First-principles data

| compound | space group | case | functional | work function Φ [eV] |
|---|---|---|---|---|
| Pd2AgSn intermetallic | Fm-3m | (1 1 0) surface plane, 9.0-Å-thick slab | DFT-HSE06 | 4.7 |